Computed values

compound  case  method  remark  ΔE_mix vs. isostructural 2D Bi2Se2Te and 2D Sb2Se2Te [meV per atom]
BiSb3Se4Te2  sheet  PET-MAD-S 1.6 (machine-learned potential)  -  -1.062
BiSbSe2Te  ultrathin sheet  SCAN  doubtful: it includes the strain energy of another functional's geometry  -0.746